Simulation summary

[r²SCAN + Landauer transport] Σ55 (756)[11-2] symmetric tilt grain boundary in fcc Cu (remark: this method missed its lab check): ASR (area-specific resistance) = 0.173 fΩ m², mean electron reflectance = 16.2 %, Landauer conductance divided by cross-sectional area = 0.9357 ×10¹⁵ S/m²
[r²SCAN] a-InGaZnO4 model prepared by cooling at 3 K/ps, Zn atom (bonded to 4 O; 3.06 Å from the defect) at an O vacancy holding one H (charge -1; as H on metal; the missing O was bonded to 1 Ga and 3 Zn; nearest metals Zn at 2.0 Å, Ga at 2.0 Å, In at 2.1 Å, Zn at 2.8 Å and Ga at 2.9 Å) (remark: not checked against measurements; a learned potential made the glass; metals trap two of the electrons, and in HSE06 such forms are almost never as stable as charge +1; without the cell's charged background, about 0.2 eV higher per unit of positive charge; with the core hole its sign may differ): initial-state chemical shift of the Zn 1s binding energy from its mean in the defect-free film = 0.19 eV, defect-induced initial-state shift in the Zn 1s binding energy of the same atom = 0.11 eV
[r²SCAN+rVV10] gaseous 1,3-diisopropyltriazene (Htriaz), N atom (bonded to 2 N), free gas-phase molecule: shortest N-N bond distance = 1.25 Å, N-N bond length (max) = 1.34 Å
[scalar-relativistic r²SCAN] two-atom system of uncharged Br and Sb in free space, unrestricted formalism, lowest electronic state obtained: ⟨S^2⟩ at 2.2 Å separation = 2.01, ⟨S^2⟩ at 2.4 Å separation = 2.01
[r²SCAN+rVV10] polar orthorhombic (Pca21) Hf0.5Zr0.5O2 with Al on 6.25% of the cation sites and compensating vacancies on 1.56% of the O sites, (111) film, -1% biaxial strain, one Hf15Zr15Al2O63 SQS (remark: not checked against measurements): a lattice parameter = 5.221 Å, b lattice parameter = 5.012 Å, c lattice parameter = 5.029 Å
[CCSD(T)//PBE0-D3(BJ)] the gas-phase reaction Be(OMe)2 → Be(OMe) + OMe (remark: not checked against measurements): bond dissociation enthalpy at 298 K = 513.3 kJ/mol
[RPBE on r²SCAN geometries] tungsten hemicarbide in P-31m, No. 162, vacancy-assisted Ti migration, substitutional on the W site, paired with V_W (remark: not checked against measurements): solute–vacancy binding energy (positive = attractive) = 0.03 eV
[ωB97M-V/SMD//B3LYP-D4] the transition state in the aqueous cleavage of the Sn-O bond of Sn(OH)3-OSi(OH)3 (a cluster model of a silicate of Sn) by acid hydrolysis with H3O⁺, 3 further explicit waters, etchant at 1 mol/L, hydrolysis; at this point: Sn-O breaks: Sn-O Wiberg bond order (bond to the leaving group) = 0.06, charge of the central Sn in Knizia's intrinsic atomic orbital scheme = 2.00 e, IAO charge on the leaving O = -0.91 e
[transition-state theory on r²SCAN+rVV10] amorphous SiO2 with 4.1 OH per nm², chlorotrimethylsilane adsorbed, 1.45 nm² cell (remark: not checked against measurements; one patch of a glass that a learned potential made; the slab has a lower form): Arrhenius desorption activation energy of the intact molecule at 250 °C = 0.72 eV, base-10 logarithm of the Arrhenius A factor for non-dissociative desorption in s⁻¹ at 250 °C = 16.2, common logarithm of k_des in s⁻¹ for the molecularly adsorbed species leaving intact at 150 °C = 7.6, common logarithm of k_des in s⁻¹ for the molecularly adsorbed species leaving intact at 250 °C = 9.3, common logarithm of k_des in s⁻¹ for the molecularly adsorbed species leaving intact at 350 °C = 10.4, common logarithm of k_des in s⁻¹ for the molecularly adsorbed species leaving intact at 450 °C = 11.2
[HSE06-D3(BJ)//r²SCAN+rVV10] fluorinated α-Al2O3(0001) with 10.2×10¹⁴ F/cm², reaction Al(NH3)2* + 3 F* → Al vacancy + AlF3(NH3)2(g) at a top Al atom (originally bonded to 3 F and 3 O), after surface restructuring, in a cell of 1.37 nm² (remark: not checked against measurements; a state may be metastable; the starting site has a lower form; the surface has many rebuilt forms, and lower ones may exist): energy to desorb the etch product = 5.09 eV
[HISS] O-deficient site (V_O) with 2 H added, close to the a-Al2O3/a-In3GaZn2O8 interface, z = 6.7 Å into amorphous In3GaZn2O8, with z = 0 at interface 2 (remark: one site in one model; shallow levels aren't counted; the passivant doesn't stay bonded at the defect; the defect moves or rebonds away from this site): stable charge state at the VBM of amorphous In3GaZn2O8 = 4 e, q at E_F = E_CBM of amorphous In3GaZn2O8 = 2 e
[a mean-field microkinetic model on r²SCAN+rVV10//rev-vdW-DF2 (worse than guessing on published processes)] thermal ALD of MoSi2 on Si-terminated tetragonal MoSi2(112) from Mo(N(CH3)2)4, then SiHCl3, then H2, doses: 10 Pa for 2 s then 100 Pa for 10 s then 100 Pa for 10 s, with 5 s purges (remark: this model missed its lab check; growth from the precursor alone may be false; the model has no sink for the precursor's carbon, so any that stays limits growth; self-limited growth, off the film's composition; not yet steady): net growth per cycle (GPC) of Mo at 200 °C = 0.75 atoms/nm², net growth per cycle (GPC) of Si at 200 °C = 0.00 atoms/nm²
[r²SCAN on r²SCAN+rVV10 geometries] silicon (100) surface (2×1) whose dimers each carry one hydrogen atom and one OH group, with all the groups on the same side of the row, N atom (in N2, which has no bond to the surface; bonded to N; one of 2 alike) of reacted N2O (split into N2 (with no bond to the surface) and O (on Si)), at a coverage of 0.85/nm² (remark: other products may be lower): Q_Bader of N (ground state) = -0.07 e
[transition-state theory on r²SCAN+rVV10] clean α-MoO3(010), ligand transfer O* + CF4 → O-CF3* + F*, which hands F to a top Mo atom (originally bonded to 6 O), surface unit cell of 1.29 nm² (remark: not checked against measurements; the slab may be too thin): lg(r/s⁻¹) per free surface site at 150 °C, starting from the gas at a pressure of 1 Torr = -32.4, lg(r/s⁻¹) per free surface site at 250 °C, starting from the gas at a pressure of 1 Torr = -25.8, lg(r/s⁻¹) per free surface site at 350 °C, starting from the gas at a pressure of 1 Torr = -21.3, lg(k/s⁻¹) at 150 °C, reactant already adsorbed = -24.5, lg(k/s⁻¹) at 250 °C, reactant already adsorbed = -17.6, lg(k/s⁻¹) at 350 °C, reactant already adsorbed = -12.8
[r²SCAN-D4//PBE0-D3(BJ)] gas-phase reaction PCl2(NiPr2) → PCl2 + NiPr2 (remark: not checked against measurements): bond dissociation enthalpy at 298 K = 269.4 kJ/mol
[harmonic transition-state theory on RPBE//rev-vdW-DF2] the reaction cyclo[C(CH2CH3)(SiCl3)CHCHCHCH]* → (EtCp)* + SiCl3* on Si-terminated NiSi2(111): log10 of the reverse reaction rate per site in s⁻¹ at unit coverages and 300 °C = -4.7, log10 γ at 300 °C, γ = reaction probability per gas-surface collision = -18.4
[CCSD(T)//ωB97X-D3(BJ)] gas-phase dissociative electron attachment e⁻ + SiCl2(NMe2) → SiCl2⁻ + NMe2 (remark: not checked against measurements): thermochemical threshold at 0 K = 1.12 eV
[r²SCAN] interstitial H in amorphous In-Zn-O with an In/Zn atomic ratio of 1/2, charge state -1, H forms a hydroxyl on an O with two Zn neighbours (2.06, 2.23 Å) and one In (2.27 Å), nearest other O 1.69 Å from H (remark: a learned potential made the glass; this method's wavenumbers just missed their lab check): harmonic vibrational frequency of the O-H stretch = 3037 cm⁻¹, oxygen–hydrogen bond length = 0.998 Å, QTAIM charge of H = 0.61 e
[GGA-PBEsol] polar orthorhombic (Pca21) Hf0.5Zr0.5O2 with Yb on 6.25% of the cation sites and compensating vacancies on 1.56% of the O sites, zero stress, single Hf15Zr15Yb2O63 SQS cell, homogeneous polarization switching with polar and spacer layers interchanged (remark: not checked against measurements): activation barrier for ferroelectric switching = 47.3 meV per formula unit, energy difference between the reversed and initial states at fixed dopant positions = 15.1 meV per formula unit, ferroelectric polarization P_s along c, half of the total reversal 2P_s = 49.6 μC cm⁻²
[r²SCAN ΔSCF on r²SCAN+rVV10 geometries] bare W(110), C atom (in C8H13Pt; bonded to H and 2 C) of reacted Pt(MeCp)Me3 (split into C8H13Pt (on W) and CH3 (on W)), coverage 0.88 per nm² (remark: not checked against measurements; other products may be lower): core-level C 1s binding-energy shift (relative to C bonded to H, 2 C and Pt in gaseous Pt(MeCp)Me3, 1.41, 1.43 and 2.33 Å from its heavy neighbours, after adding the adsorbate-free surface's work function) = -1.67 eV, initial-state part of the C 1s shift (relative to C bonded to H, 2 C and Pt in gaseous Pt(MeCp)Me3, 1.41, 1.43 and 2.33 Å from its heavy neighbours, after adding the adsorbate-free surface's work function) = 1.35 eV, final-state (screening) part of the C 1s shift (relative to C bonded to H, 2 C and Pt in gaseous Pt(MeCp)Me3, 1.41, 1.43 and 2.33 Å from its heavy neighbours, after adding the adsorbate-free surface's work function) = -3.02 eV
[r²SCAN-D4/SMD//B3LYP-D4] aqueous-phase scission of the zirconium–oxygen bond in Zr(OH)3-OZr(OH)3 (a molecular model for ZrO2) by NH3, plus 3 explicit H2O, etchant conc. 1 M, route beginning with attachment of the incoming group to the metal (remark: this method missed its lab check; the metal has fewer neighbors than in many solids, so may react far more easily than its film; the metal may hold too few waters; ωB97M-V's barriers on metals are below measured ones; forms with a further bridge, which can be much lower, were left out): Gibbs energy of activation at 25 °C taken as the largest increase from the reactants or any preceding minimum = 59.5 kJ/mol, common logarithm of the transition-state theory (TST) rate per bond per second in 1 molar etchant at 25 °C = 2.4
[PBE0-D3(BJ)//ωB97X-D3(BJ)] gas-phase ion-pair formation e⁻ + TaF4(OiPr) → TaF3(OiPr)⁺ + F⁻ + e⁻ (remark: not checked against measurements): thermochemical threshold at 0 K = 9.09 eV
[HSE06] HfZrO4 in Cmmm, As on Hf's site (remark: this method missed its lab check): maximum stable charge state = 1 e, lowest stable charge state = -1 e
[rev-vdW-DF2] C in place of one Ta atom 1.2 Å below the Si-terminated TaSi2(10-12) surface, C relaxes off the site (remark: metastable, as the impurity lies lower away from the site): C z-coordinate relative to the top atoms of the clean slab (positive towards vacuum) = -0.55 Å, off-centre displacement of the carbon atom = 2.18 Å, shortest d(C–Si) = 1.86 Å, shortest d(C–Ta) = 2.13 Å, AIM atomic charge q_C = -1.96 e, greatest distance moved by a host atom = 1.11 Å
[LAK on r²SCAN geometries] non-crystalline In-Ga oxide of metal composition In:Ga = 1:1, O atom (bonded to 2 In and 1 Ga at 1.82 to 2.22 Å), defect-free, melt-quenched sample 2 (remark: such values missed their lab check; a learned potential made the glass): ¹⁷O C_Q = 4.58 MHz
[r²SCAN] beta-gallia in C2/m, No. 12, H_i–O_i pair, charge +1, at a 3-fold site of O, C1 symmetry, atom: the defect's H, with 1 O as neighbours: H···A distance (A = nearest acceptor faced by O–H, here O) = 1.49 Å, O···O separation in the O–H···O contact with the nearest acceptor that the bond faces = 2.4 Å, ∠O–H···O (nearest acceptor faced by O–H) = 146 deg
[r²SCAN] amorphous 1:2:1 indium-gallium-zinc oxide, O atom (bonded to 3 In; 2.81 Å from the defect) at an O vacancy holding two H (charge 0; as two H on metals; the missing O was bonded to 1 In, 2 Ga and 1 Zn; nearest metals Ga at 1.8 Å, Ga at 2.1 Å, In at 2.1 Å, Zn at 2.6 Å and Zn at 3.6 Å) (remark: not checked against measurements; a learned potential made the glass; with the core hole its sign may differ): initial-state chemical shift of the O 1s binding energy from its mean in the defect-free film = -0.21 eV, defect-induced initial-state shift in the O 1s binding energy of the same atom = -0.07 eV
[DD-PBE0] interstitial O in amorphous In-Zn-O with an In/Zn atomic ratio of 1/3, at a site where it rests at charge 0 as a peroxide ion, with O bonded to Zn at 1.94 Å, In at 2.17 Å, and O bonded to Zn at 1.98 Å, In at 2.24 Å, In at 2.63 Å (remark: a learned potential made the glass; not checked against measurements, and a related check on crystals missed; a single hole may be bound too weakly; one site in one model; includes a lasting rearrangement of the glass): (-/2-) thermodynamic transition level below the conduction band edge = 1.38 eV, (-/2-) thermodynamic transition level above the valence band edge = 1.46 eV
[B3LYP-D4/C-PCM with 12 explicit outer waters] [MnCl4(H2O)2]⁻ in aqueous solution, quintet complex with an octahedral structure: Mn–Cl bond length (avg.) = 2.340 Å, average Mn–OH₂ bond length = 2.274 Å, number of solute–H···OH₂ hydrogen bonds to the outer waters = 4, number of hydrogen bonds accepted from outer-sphere water molecules = 9
[r²SCAN] the (012) twin boundary in monoclinic ZrO2 (remark: not checked against measurements): W_sep (perfect crystal, cleaved on the boundary planes) = 3.40 J/m²
[optB88-vdW//r²SCAN+rVV10] bare TiN(100) surface, reaction SiH3(NSi2H6) → SiH2(NSi2H6)* + H*, 1.16 nm² surface unit cell (remark: not checked against measurements): reaction energy before product desorption, relative to the separated reactants = -0.92 eV
[ωB97M-V without VV10//ωB97X-D3(BJ)] gaseous ZrH3(SH), name: trihydrido(sulfanyl)zirconium: permanent dipole moment = 0.69 D